Within PBEsol, AsInPd₂(100) (No. 31) (3.5 Å thin film) (remark: doubtful: it includes the strain energy of another functional's geometry) is found to have a surface energy γ of 1.04 J/m2.
Within rigid-ion Morse (force field), the (001) surface of ScAlO3 (C2/m) (17.3 Å film) is found to have a surface energy γ of 2.27 J/m2.
CoGeRuSi(100) (No. 4) (13.9 Å thin film) was studied in PBE (remark: doubtful: it includes the strain energy of another functional's geometry), where its surface energy γ equals 1.53 J/m2.
Within PBEsol, the (010) surface of Pt3Au2Ag (Amm2) (6.9 Å film) is found to have a surface energy γ of 1.74 J/m2.
Within MACE-MPA-0 (machine-learned potential), the (11-20) surface of CuZn (R-3m) (5.3 Å film) is found to have a surface energy γ of 1.10 J/m2.
Within RPBE, HfS₄Sn(100) (No. 4) (12.4 Å thin film) (remark: doubtful: it includes the strain energy of another functional's geometry) is found to have a surface energy γ of 0.20 J/m2.
Within PBE, the (001) surface of tetragonal WSi2 (I4/mmm) (7.9 Å film) is found to have a surface energy γ of 2.44 J/m2.
Ga₈PtZn(010) (No. 21) (5.8 Å thin film) was studied in PBE, where its surface energy γ equals 0.58 J/m2.
The (10-10) surface of HgS (P63mc) (7.2 Å film) was studied in revTPSS (remark: doubtful: it includes the strain energy of another functional's geometry), where its surface energy γ equals 0.17 J/m2.
Within MACE-MPA-0 (machine-learned potential), AsSb(112̄0) (No. 160) (10.1 Å thin film) is found to have a surface energy γ of 0.48 J/m2.
Within optB88-vdW, PdSi₂Ti(100) (No. 31) (5.9 Å thin film) (remark: doubtful: it includes the strain energy of another functional's geometry) is found to have a surface energy γ of 1.27 J/m2.
Within PET-OMat-S (machine-learned potential), the (10-11) surface of SnP3 (R-3m) (5.4 Å film) is found to have a surface energy γ of 0.25 J/m2.
Within LDA, AlAs₂Ga₂Sb(100) (No. 31) (8.2 Å thin film) (remark: doubtful: it includes the strain energy of another functional's geometry) is found to have a surface energy γ of 0.75 J/m2.
C₅Ta₄Zr(100) (No. 12) (18.3 Å thin film) was studied in PET-MAD-S 1.6 (machine-learned potential), where its surface energy γ equals 3.63 J/m2.
ordered Mg₀.₅Zn₀.₅O(100) (No. 59) (4.6 Å thin film) was studied in revTPSS (remark: doubtful: it includes the strain energy of another functional's geometry), where its surface energy γ equals 2.12 J/m2.
ordered Sc₀.₈In₀.₂N(100) (No. 12) (18.4 Å thin film) was studied in PBEsol, where its surface energy γ equals 3.31 J/m2.
Within MACE-MPA-0 (machine-learned potential), CN₃NbTi₃(112̄0) (No. 160) (4.5 Å thin film) is found to have a surface energy γ of 2.77 J/m2.
GeSiW(110) (No. 107) (9.2 Å thin film) was studied in PBE (remark: doubtful: it includes the strain energy of another functional's geometry), where its surface energy γ equals 1.91 J/m2.
CoTa₂(101) (No. 140) (7.6 Å thin film) was studied in EAM (force field), where its surface energy γ equals 2.27 J/m2.
monoclinic GaInO₃(001) (11.8 Å thin film) was studied in rev-vdW-DF2 (remark: doubtful: it includes the strain energy of another functional's geometry), where its surface energy γ equals 1.53 J/m2.
The (010) surface of Ta2AsP (Imm2) (10.1 Å film) was studied in r²SCAN (remark: doubtful: it includes the strain energy of another functional's geometry), where its surface energy γ equals 2.73 J/m2.
FeGa(110) (No. 221) (6.1 Å thin film) was studied in PBEsol, where its surface energy γ equals 1.58 J/m2.
Within revPBE, As₂Ga₃P(100) (No. 44) (4.0 Å thin film) (remark: doubtful: it includes the strain energy of another functional's geometry) is found to have a surface energy γ of 0.42 J/m2.
FeLa₂O₂S₂(010) (No. 12) (3.9 Å thin film) was studied in PBEsol, where its surface energy γ equals 0.85 J/m2.
CaGa₂Pb₂Zr(010) (No. 38) (8.7 Å thin film) was studied in PBE, where its surface energy γ equals 0.63 J/m2.
Al₂GaInP₄(112̄0) (No. 160) (3.9 Å thin film) was studied in PBEsol, where its surface energy γ equals 0.70 J/m2.
Within PBE, the (010) surface of Hf4CN (Cmmm) (11.3 Å film) (remark: doubtful: it includes the strain energy of another functional's geometry) is found to have a surface energy γ of 2.17 J/m2.
Within r²SCAN+D3(BJ), WZ AlAs(112̄0) (6.0 Å thin film) (remark: doubtful: it includes the strain energy of another functional's geometry) is found to have a surface energy γ of 0.97 J/m2.
Within PBE+D3(BJ), cubic SZn(110) (11.4 Å thin film) is found to have a surface energy γ of 0.68 J/m2.
Ta₂W₃(010) (No. 69) (6.8 Å thin film) was studied in PBEsol, where its surface energy γ equals 3.27 J/m2.
Within PET-OMAD-S (machine-learned potential), CrSi2-type Ge₂Ta(0001) (11.2 Å thin film) is found to have a surface energy γ of 1.71 J/m2.
Within r²SCAN, B1 AlN(001) (6.1 Å thin film) is found to have a surface energy γ of 1.52 J/m2.